First-principles data

r2SCAN on HSE06 geometries run on diamond cubic Si [Fd-3m], B on Si's site next to interstitial Si, charge 0, spin 1/2, about Cs symmetry, nucleus: B with 4 Si at 1.98 to 2.14 Å, part of the defect and with the most spin (remark: this charge is never the stable one) finished: boron-11 quadrupole coupling constant (QCC) = -1.22 MHz, N↑ − N↓ in the atom's Voronoi cell = 0.358 electrons
r2SCAN on HSE06 geometries run on sinoite (Si2N2O), defect pair of an interstitial hydrogen atom and a boron substitutional on silicon, charge -1, spin 1/2, about C1 symmetry, nucleus: B with 1 O at 1.48 Å and 3 N at 1.59 to 1.61 Å, part of the defect, 2.97 Å from the atom with the most spin (remark: this charge is never the stable one) finished: boron-11 quadrupole coupling constant (QCC) = 0.26 MHz, N↑ − N↓ in the atom's Voronoi cell = 0.000 electrons
HSE06 run on α-quartz SiO2 [P3221], B on Si's site next to C on O's site, charge -1, spin 1, about C1 symmetry, nucleus: B with 3 O at 1.47 Å and 1 C at 1.59 Å, part of the defect, 1.59 Å from the atom with the most spin finished: boron-11 quadrupole coupling constant (QCC) = -1.06 MHz, nuclear quadrupole coupling asymmetry η = 0.15, N↑ − N↓ in the atom's Voronoi cell = 0.006 electrons, l = 0 projected spin population in the atom's PAW sphere = -0.008 electrons, local p-channel spin population (PAW-sphere projection) = -0.020 electrons
HSE06 run on c-BN, boron interstitial, charge 0, spin 1/2, about C2v symmetry, nucleus: B with 4 N at 1.43 to 1.60 Å, 1.43 Å from the atom with the most spin, mean of 2 alike finished: boron-11 quadrupole coupling constant (QCC) = 0.69 MHz, nuclear quadrupole coupling asymmetry η = 0.49, N↑ − N↓ in the atom's Voronoi cell = -0.004 electrons, l = 0 projected spin population in the atom's PAW sphere = -0.003 electrons, local p-channel spin population (PAW-sphere projection) = -0.011 electrons
HSE06 run on beta-Si3N4, defect pair of a boron substitutional on silicon and a boron substitutional on silicon, charge -1, spin 1/2, about Cs symmetry, nucleus: B with 4 N at 1.56 to 1.73 Å, part of the defect, 1.73 Å from the atom with the most spin finished: boron-11 quadrupole coupling constant (QCC) = 0.82 MHz, nuclear quadrupole coupling asymmetry η = 0.48, N↑ − N↓ in the atom's Voronoi cell = -0.011 electrons, l = 0 projected spin population in the atom's PAW sphere = -0.004 electrons, local p-channel spin population (PAW-sphere projection) = -0.013 electrons
r2SCAN on HSE06 geometries run on 4H-SiC, defect pair of a carbon interstitial and a boron substitutional on silicon, 4H polytype, charge 0, spin 1/2, on the hexagonal site of Si, about Cs symmetry, nucleus: B with 3 C at 1.46 to 1.58 Å, part of the defect, 1.46 Å from the atom with the most spin finished: boron-11 quadrupole coupling constant (QCC) = 5.30 MHz, N↑ − N↓ in the atom's Voronoi cell = -0.009 electrons
r2SCAN on HSE06 geometries run on wurtzite GaN [P63mc], defect pair of a missing gallium atom and a boron substitutional on gallium, charge -2, spin 1/2, about C1 symmetry, nucleus: B with 4 N at 1.60 to 1.66 Å, part of the defect, 1.6 Å from the atom with the most spin finished: boron-11 quadrupole coupling constant (QCC) = -0.31 MHz, N↑ − N↓ in the atom's Voronoi cell = -0.015 electrons
r2SCAN on HSE06 geometries run on cubic diamond (C), boron–vacancy pair, charge -1, spin 1, about C3v symmetry, nucleus: B with 3 C at 1.57 Å, part of the defect, 2.58 Å from the atom with the most spin finished: boron-11 quadrupole coupling constant (QCC) = 4.11 MHz, N↑ − N↓ in the atom's Voronoi cell = -0.091 electrons
HSE06 run on zinc-blende SiGe, defect pair of an interstitial hydrogen atom and a boron substitutional on germanium, an ordered alloy, charge -1, spin 1/2, about C3v symmetry, nucleus: B with 1 H at 1.32 Å and 3 Si at 2.05 Å, part of the defect, 3.06 Å from the atom with the most spin (remark: this charge is never the stable one; probably depends on the cell's size) finished: boron-11 quadrupole coupling constant (QCC) = 1.01 MHz, nuclear quadrupole coupling asymmetry η = 0.00, N↑ − N↓ in the atom's Voronoi cell = 0.106 electrons, l = 0 projected spin population in the atom's PAW sphere = 0.016 electrons, local p-channel spin population (PAW-sphere projection) = 0.062 electrons
r2SCAN on HSE06 geometries run on wurtzite AlN [P63mc], B on Al's site next to a vacancy of Al, charge -2, spin 1/2, about C1 symmetry, nucleus: B with 4 N at 1.59 to 1.68 Å, part of the defect, 1.59 Å from the atom with the most spin finished: boron-11 quadrupole coupling constant (QCC) = 0.42 MHz, N↑ − N↓ in the atom's Voronoi cell = -0.016 electrons
r2SCAN on HSE06 geometries run on HfSiO4 [I41/amd], B on Si's site, charge 0, spin 1/2, about Cs symmetry, nucleus: B with 4 O at 1.45 to 1.63 Å, part of the defect, 1.63 Å from the atom with the most spin finished: boron-11 quadrupole coupling constant (QCC) = 1.61 MHz, N↑ − N↓ in the atom's Voronoi cell = -0.017 electrons
r2SCAN on HSE06 geometries run on diamond-cubic Ge, boron–vacancy pair, at the measured lattice, charge 0, spin 1/2, about Cs symmetry, nucleus: B with 3 Ge at 2.08 Å, part of the defect, 4.39 Å from the atom with the most spin (remark: sensitive to the k-mesh) finished: boron-11 quadrupole coupling constant (QCC) = 3.23 MHz, N↑ − N↓ in the atom's Voronoi cell = 0.005 electrons